HZO (HfZrO4) in Pc, N_O–Sr_Hf complex, polar orthorhombic phase, Hf and Zr in alternate (001) planes, charge +2, spin 1/2, on the O site with 2 Hf and 1 Zr at a mean 2.11 Å, about C1 symmetry, nucleus: Zr with 6 O at 1.99 to 2.48 Å and 1 N at 2.23 Å, 2.23 Å from the atom with the most spin | HSE (remark: the isotropic part is numerically unsure by about 3 MHz; the isotropic part lacks core polarization) | smallest-magnitude principal value of the ⁹¹Zr hyperfine tensor: -11.5 MHz | ⁹¹Zr principal hyperfine coupling constant of intermediate magnitude: -12.9 MHz | largest-magnitude principal value of the ⁹¹Zr hyperfine tensor: -30.4 MHz
monoclinic zirconia in P21/c, Cl_O–Nb_Zr complex, charge -1, spin 1/2, on the O site with 3 Zr at a mean 2.09 Å, about C1 symmetry, nucleus: Zr with 6 O at 2.03 to 2.26 Å and 1 Cl at 2.61 Å, 3.62 Å from the atom with the most spin | HSE (remark: hardly checked against measurements for such a metal; the isotropic part is numerically unsure by about 3 MHz; the isotropic part lacks core polarization) | smallest-magnitude principal value of the ⁹¹Zr hyperfine tensor: -10.3 MHz | ⁹¹Zr principal hyperfine coupling constant of intermediate magnitude: -10.6 MHz | largest-magnitude principal value of the ⁹¹Zr hyperfine tensor: -13.0 MHz